Relaxed structures from a DFT study of Re on Ga's site in InGaAs2 (P-4m2)

They can include metastable forms and reference structures, such as a clean host or a free molecule. Learned potentials proposed many of the starting structures, and made any amorphous part.

A periodic cell (As108Ga53In54Re, charge +1, net moment 1 μB), relaxed in HSE06:
216
Lattice="12.459 -12.459 0 12.459 12.459 0 0 0 17.7673" pbc="T T T"
In 8.305 -4.151 0
In 8.311 0.001 0.005
In 12.46 0.002 0
In 16.611 0.002 0
In 20.76 0.001 0.005
In 8.312 4.156 0.005
In 12.46 4.154 -0.001
In 16.611 4.154 -0.001
In 20.759 4.156 0.005
In 8.307 8.308 -0.001
As 12.519 -10.378 1.643
As 8.304 -6.226 1.595
As 12.452 -6.224 1.592
As 16.619 -6.224 1.592
As 4.159 -2.079 1.592
As 8.308 -2.076 1.594
As 12.458 -2.076 1.594
As 16.613 -2.076 1.594
As 20.763 -2.076 1.595
As 4.093 2.081 1.643
As 8.298 2.079 1.597
As 12.455 2.078 1.595
As 16.616 2.078 1.595
As 20.773 2.079 1.597
As 8.308 6.233 1.595
As 12.458 6.232 1.593
As 16.613 6.232 1.593
As 12.453 10.38 1.592
Ga 14.536 -6.228 2.937
Ga 14.535 10.372 2.939
Ga 10.376 -6.225 2.961
Ga 6.235 -2.086 2.96
Ga 10.383 -2.079 2.961
Ga 14.535 -2.083 2.956
Ga 18.688 -2.079 2.961
Re 2.076 2.068 2.954
Ga 6.237 2.074 2.985
Ga 10.38 2.073 2.967
Ga 14.535 2.073 2.962
Ga 18.691 2.073 2.967
Ga 22.834 2.074 2.985
Ga 6.236 6.234 2.961
Ga 10.384 6.226 2.961
Ga 14.536 6.229 2.955
Ga 18.687 6.226 2.961
Ga 10.377 10.373 2.96
As 14.536 -8.379 4.27
As 10.379 -8.301 4.331
As 6.231 -4.157 4.328
As 10.382 -4.153 4.329
As 14.536 -4.166 4.325
As 18.689 -4.153 4.329
As 6.233 -0.009 4.33
As 10.381 -0.003 4.33
As 14.535 -0.006 4.327
As 18.69 -0.003 4.33
As 22.838 -0.009 4.33
As 2.076 0.059 4.277
As 6.233 4.158 4.331
As 10.381 4.152 4.329
As 14.535 4.154 4.326
As 18.69 4.152 4.329
As 10.381 8.302 4.328
As 14.536 8.311 4.326
In 12.439 -8.317 5.935
In 4.154 -4.156 5.917
In 8.306 -4.151 5.923
In 12.459 -4.146 5.918
In 16.612 -4.146 5.918
In 4.174 0.015 5.936
In 8.312 0.001 5.932
In 12.46 0.002 5.923
In 16.611 0.002 5.923
In 20.759 0.001 5.931
In 24.897 0.015 5.936
In 4.173 4.142 5.935
In 8.312 4.155 5.932
In 12.46 4.154 5.923
In 16.611 4.154 5.923
In 20.759 4.155 5.932
In 8.306 8.308 5.923
In 12.458 8.303 5.917
As 12.461 -10.38 7.531
As 8.305 -6.225 7.518
As 12.468 -6.226 7.508
As 16.603 -6.226 7.508
As 4.145 -2.077 7.508
As 8.307 -2.077 7.518
As 12.46 -2.075 7.516
As 16.611 -2.075 7.516
As 20.764 -2.077 7.518
As 4.151 2.079 7.531
As 8.307 2.078 7.52
As 12.46 2.079 7.517
As 16.611 2.079 7.517
As 20.764 2.078 7.52
As 8.307 6.234 7.518
As 12.46 6.232 7.516
As 16.611 6.232 7.516
As 12.467 10.382 7.508
Ga 10.382 -6.236 8.88
Ga 14.535 -6.234 8.886
Ga 2.076 -2.078 8.886
Ga 6.231 -2.074 8.879
Ga 10.384 -2.08 8.885
Ga 14.535 -2.079 8.884
Ga 18.687 -2.08 8.885
Ga 22.84 -2.074 8.879
Ga 2.076 2.074 8.899
Ga 6.238 2.075 8.892
Ga 10.386 2.074 8.886
Ga 14.535 2.074 8.884
Ga 18.685 2.074 8.886
Ga 22.833 2.075 8.892
Ga 6.23 6.223 8.88
Ga 10.384 6.228 8.884
Ga 14.535 6.227 8.884
Ga 18.687 6.228 8.884
As 6.227 -4.151 10.248
As 10.383 -4.159 10.249
As 18.688 -4.159 10.249
As 10.385 8.308 10.248
As 10.382 -8.307 10.252
As 14.535 -8.306 10.255
As 14.535 -4.156 10.25
As 2.076 -0.004 10.255
As 6.23 -0.002 10.252
As 10.383 -0.003 10.252
As 14.535 -0.002 10.251
As 18.688 -0.003 10.252
As 22.841 -0.002 10.252
As 6.23 4.152 10.252
As 10.383 4.152 10.252
As 14.535 4.152 10.251
As 18.688 4.152 10.252
As 14.535 8.305 10.25
In 8.304 -8.304 11.845
In 12.457 -8.303 11.845
In 4.153 -4.153 11.845
In 8.305 -4.152 11.845
In 12.458 -4.149 11.844
In 16.613 -4.149 11.844
In -0.002 -0.001 11.845
In 4.155 -0.001 11.845
In 8.308 0.001 11.846
In 12.46 0.003 11.845
In 16.611 0.003 11.845
In 20.763 0.001 11.846
In 4.155 4.156 11.845
In 8.308 4.155 11.845
In 12.46 4.154 11.845
In 16.611 4.154 11.845
In 8.307 8.307 11.845
In 12.459 8.306 11.845
As 12.457 -10.381 13.436
As 8.309 -6.23 13.442
As 12.458 -6.227 13.438
As 16.613 -6.227 13.438
As 4.154 -2.076 13.439
As 8.302 -2.074 13.442
As 12.458 -2.074 13.439
As 16.613 -2.074 13.439
As 20.769 -2.074 13.442
As 4.155 2.078 13.436
As 8.304 2.078 13.441
As 12.458 2.078 13.44
As 16.613 2.078 13.44
As 20.767 2.078 13.441
As 8.303 6.229 13.442
As 12.458 6.23 13.439
As 16.613 6.23 13.439
As 12.458 10.383 13.439
Ga 10.385 -10.385 14.804
Ga 10.388 -6.231 14.81
Ga 14.535 -6.224 14.798
Ga 18.683 -6.231 14.81
Ga 6.225 -2.08 14.81
Ga 10.381 -2.078 14.805
Ga 14.535 -2.076 14.803
Ga 18.69 -2.078 14.805
Ga 2.076 2.072 14.791
Ga 6.227 2.074 14.804
Ga 10.383 2.074 14.806
Ga 14.535 2.073 14.805
Ga 18.688 2.074 14.806
Ga 10.382 6.225 14.805
Ga 14.536 6.223 14.803
Ga 18.689 6.225 14.805
Ga 10.387 10.379 14.81
Ga 14.535 10.37 14.798
As 10.38 -8.316 16.182
As 14.535 -8.311 16.159
As 6.231 -4.156 16.173
As 10.38 -4.154 16.173
As 14.535 -4.154 16.171
As 18.691 -4.154 16.173
As 2.076 -0.001 16.16
As 6.231 0.006 16.182
As 10.382 -0.001 16.175
As 14.535 -0.001 16.174
As 18.689 -0.001 16.175
As 22.84 0.006 16.182
As 6.232 4.143 16.182
As 14.535 4.15 16.174
As 10.382 4.15 16.174
As 18.689 4.15 16.174
As 10.381 8.303 16.173
As 14.535 8.302 16.17
In 12.471 -8.282 17.753
In 16.6 -8.282 17.753
In 12.459 -4.144 17.759
In 16.612 -4.144 17.759
In 4.141 -0.019 17.755
In 12.459 8.301 17.759
In 16.612 8.301 17.759
In 12.471 12.44 17.755

A periodic cell (As108Ga53In54Re), relaxed in HSE06:
216
Lattice="12.459 -12.459 0 12.459 12.459 0 0 0 17.7673" pbc="T T T"
In 8.305 -8.303 0.001
In 12.464 -8.304 0.004
In 16.606 -8.304 0.005
In 4.152 -4.152 -0.001
In 8.305 -4.151 0
In 12.459 -4.151 -0.001
In 16.611 -4.151 -0.001
In 0.004 0 0.003
In 4.149 0 0.003
In 8.306 0.002 0.002
In 12.459 0.002 0.001
In 16.612 0.002 0.001
In 20.765 0.002 0.001
In 8.306 4.156 0.002
In 12.459 4.155 0.001
In 16.611 4.155 0.001
In 8.306 8.308 0
In 12.459 8.307 -0.001
As 12.523 -10.382 1.632
As 8.305 -6.226 1.594
As 12.457 -6.225 1.595
As 16.613 -6.224 1.595
As 4.154 -2.078 1.595
As 8.306 -2.075 1.594
As 12.458 -2.075 1.594
As 16.612 -2.075 1.594
As 20.765 -2.075 1.594
As 4.088 2.077 1.633
As 8.298 2.079 1.595
As 12.456 2.078 1.596
As 16.615 2.078 1.596
As 20.773 2.079 1.595
As 8.306 6.233 1.595
As 12.458 6.232 1.594
As 16.612 6.232 1.594
As 12.458 10.381 1.595
Ga 10.392 -10.385 2.964
Ga 6.23 -6.232 2.961
Ga 10.382 -6.232 2.961
Ga 14.535 -6.242 2.958
Ga 2.076 -2.07 2.96
Ga 6.229 -2.08 2.961
Ga 10.382 -2.08 2.961
Ga 14.535 -2.084 2.959
Ga 18.689 -2.08 2.961
Re 2.076 2.072 2.956
Ga 6.22 2.074 2.964
Ga 10.377 2.073 2.964
Ga 14.536 2.073 2.962
Ga 18.694 2.074 2.964
Ga 6.229 6.227 2.961
Ga 10.382 6.227 2.961
Ga 14.535 6.232 2.96
Ga 10.382 10.38 2.961
As 14.535 -8.375 4.285
As 10.379 -8.306 4.328
As 6.23 -4.155 4.329
As 10.382 -4.155 4.329
As 14.535 -4.163 4.328
As 18.689 -4.154 4.329
As 6.232 -0.003 4.328
As 10.382 -0.002 4.329
As 14.536 -0.005 4.327
As 18.689 -0.002 4.329
As 22.839 -0.003 4.328
As 2.077 0.063 4.287
As 6.232 4.153 4.328
As 10.382 4.151 4.329
As 14.536 4.154 4.327
As 18.689 4.151 4.329
As 10.382 8.304 4.329
As 14.535 8.311 4.329
In 12.459 -12.451 5.917
In 8.306 -8.304 5.924
In 12.459 -8.31 5.917
In 4.154 -4.15 5.921
In 8.306 -4.151 5.923
In 12.459 -4.152 5.921
In 16.612 -4.152 5.921
In 4.153 0.008 5.917
In 8.306 0.002 5.924
In 12.459 0.002 5.922
In 16.612 0.002 5.922
In 20.765 0.002 5.924
In 4.153 4.149 5.917
In 8.306 4.155 5.924
In 12.459 4.155 5.922
In 16.612 4.155 5.922
In 8.306 8.308 5.923
In 12.458 8.309 5.921
As 12.457 -10.38 7.519
As 8.306 -6.227 7.518
As 12.463 -6.23 7.513
As 16.608 -6.23 7.512
As 4.15 -2.072 7.513
As 8.306 -2.075 7.517
As 12.459 -2.075 7.516
As 16.612 -2.075 7.516
As 20.765 -2.075 7.517
As 4.154 2.079 7.519
As 8.306 2.078 7.518
As 12.459 2.079 7.516
As 16.612 2.079 7.516
As 20.765 2.078 7.518
As 8.305 6.232 7.517
As 12.459 6.233 7.516
As 16.612 6.233 7.516
As 12.462 10.387 7.513
Ga 6.23 -6.231 8.883
Ga 10.384 -6.235 8.881
Ga 14.535 -6.234 8.883
Ga 2.076 -2.077 8.884
Ga 6.229 -2.074 8.881
Ga 10.383 -2.08 8.884
Ga 14.535 -2.08 8.883
Ga 18.688 -2.08 8.884
Ga 2.076 2.074 8.882
Ga 6.23 2.075 8.884
Ga 10.382 2.074 8.883
Ga 14.535 2.074 8.883
Ga 18.688 2.074 8.884
Ga 22.841 2.074 8.884
Ga 6.228 6.224 8.881
Ga 10.382 6.228 8.883
Ga 14.535 6.228 8.883
Ga 10.382 10.384 8.881
As 6.228 -4.152 10.249
As 18.689 -4.157 10.25
As 10.384 8.306 10.249
As 10.382 -8.308 10.252
As 14.535 -8.309 10.252
As 10.382 -4.157 10.25
As 14.535 -4.156 10.25
As 2.077 -0.001 10.251
As 6.23 -0.001 10.252
As 10.382 -0.002 10.251
As 14.535 -0.002 10.25
As 18.688 -0.002 10.251
As 22.841 -0.001 10.252
As 6.229 4.151 10.252
As 10.383 4.152 10.251
As 14.535 4.152 10.25
As 18.688 4.152 10.251
As 14.535 8.305 10.251
In 8.306 -8.305 11.845
In 12.459 -8.304 11.845
In 4.153 -4.151 11.845
In 8.305 -4.152 11.844
In 12.458 -4.151 11.844
In 16.612 -4.151 11.844
In 0.001 0.002 11.845
In 4.153 0.002 11.845
In 8.306 0.001 11.846
In 12.459 0.002 11.845
In 16.612 0.002 11.845
In 20.765 0.001 11.846
In 4.153 4.155 11.845
In 8.306 4.154 11.845
In 12.459 4.155 11.845
In 16.611 4.155 11.845
In 8.307 8.306 11.844
In 12.459 8.308 11.845
As 12.46 -10.38 13.439
As 8.308 -6.229 13.441
As 12.46 -6.227 13.438
As 16.611 -6.227 13.438
As 4.152 -2.074 13.439
As 8.304 -2.075 13.44
As 12.458 -2.074 13.439
As 16.612 -2.074 13.439
As 20.766 -2.076 13.44
As 4.152 2.079 13.44
As 8.305 2.078 13.441
As 12.459 2.079 13.439
As 16.612 2.079 13.439
As 20.766 2.078 13.441
As 8.304 6.23 13.441
As 12.458 6.231 13.439
As 16.612 6.231 13.439
As 12.459 10.384 13.439
Ga 10.384 -10.385 14.806
Ga 6.23 -6.232 14.806
Ga 10.386 -6.232 14.808
Ga 14.535 -6.231 14.805
Ga 6.227 -2.078 14.807
Ga 10.382 -2.079 14.806
Ga 14.535 -2.078 14.806
Ga 18.689 -2.079 14.806
Ga 2.076 2.074 14.808
Ga 6.228 2.074 14.807
Ga 10.382 2.074 14.807
Ga 14.535 2.074 14.806
Ga 18.688 2.074 14.807
Ga 6.225 6.227 14.808
Ga 10.382 6.227 14.806
Ga 14.535 6.227 14.806
Ga 10.385 10.38 14.807
Ga 14.535 10.379 14.806
As 10.384 -8.31 16.178
As 14.535 -8.306 16.171
As 6.229 -4.155 16.173
As 10.382 -4.155 16.174
As 14.535 -4.154 16.173
As 18.689 -4.155 16.174
As 2.076 -0.004 16.171
As 6.228 0.001 16.177
As 10.382 -0.002 16.175
As 14.535 -0.001 16.174
As 18.689 -0.002 16.174
As 22.843 0.001 16.177
As 6.228 4.149 16.178
As 10.382 4.151 16.175
As 14.535 4.151 16.174
As 18.688 4.151 16.174
As 10.382 8.304 16.173
As 14.535 8.304 16.173
